formula & symmetry & case & method & remark & result \\
\hline
orthorhombic Pd3Rh & No. 65 & - & PBEsol & - & density of states within about 0.2 eV of the Fermi level 1.865 states/eV per atom; mean Fermi velocity 2.689 10⁵ m/s; shear modulus (Hill average) 79.64 GPa; Young's modulus (Hill average) 213.8 GPa; Poisson's ratio (Hill average) 0.343; longitudinal speed of sound in a polycrystal 5.205 km/s \\
orthorhombic Al3TaTi2 & No. 65 & -2.4% strain applied along the [100] axis & AM05 & - & density of states within about 0.2 eV of the Fermi level 0.693 states/eV per atom \\
hexagonal AlHfNiPd & No. 186 & - & r2SCAN & - & density of states within about 0.2 eV of the Fermi level 0.553 states/eV per atom; energy relative to the P-3m1 structure 13.73 meV/atom \\
L11 CuPt & No. 166 & - & rMGGAC & - & density of states within about 0.2 eV of the Fermi level 0.424 states/eV per atom; mean Fermi velocity 7.427 10⁵ m/s \\
rutile-type tantalum dioxide & - & - & LDA & - & density of states within about 0.2 eV of the Fermi level 0.403 states/eV per atom \\
rhombohedral AlAs3Ga4N2 & No. 160 & - & AM05 & - & density of states within about 0.2 eV of the Fermi level 0.071 states/eV per atom \\
rhombohedral Al4CoCuTi2 & No. 166 & - & LDA & - & density of states within about 0.2 eV of the Fermi level 0.834 states/eV per atom \\
orthorhombic CuLa2MnSi4 & No. 38 & - & r2SCAN & - & density of states within about 0.2 eV of the Fermi level 0.382 states/eV per atom; spin polarisation near the Fermi level -34.39 %; largest spin moment on one atom 3.177 μB \\
tetragonal InLa2O2 & No. 139 & - & PBEsol & - & density of states within about 0.2 eV of the Fermi level 0.973 states/eV per atom \\
monoclinic Ag5Pd4 & No. 12 & +0.75% equibiaxial strain in (001) & MS0 & - & density of states within about 0.2 eV of the Fermi level 0.391 states/eV per atom \\
Pb2HfNbO6 & Fm-3m & - & HSE06 & - & density of states within about 0.2 eV of the Fermi level 0.406 states/eV per atom \\
rhombohedral AgBaGaPd & No. 160 & - & LDA & - & density of states within about 0.2 eV of the Fermi level 0.577 states/eV per atom; mean Fermi velocity 5.290 10⁵ m/s \\
tetragonal AsBaPt2 & No. 122 & - & PBEsol & - & density of states within about 0.2 eV of the Fermi level 0.326 states/eV per atom \\
tetragonal Ag4Ba2GaIn3 & No. 115 & - & LDA & doubtful & density of states within about 0.2 eV of the Fermi level 0.670 states/eV per atom \\
Cu2NiSn & P4/mmm & - & PBEsol & - & density of states within about 0.2 eV of the Fermi level 0.441 states/eV per atom; mean Fermi velocity 7.041 10⁵ m/s \\
Hf3GaN2 & Immm & - & revTPSS & - & density of states within about 0.2 eV of the Fermi level 0.281 states/eV per atom \\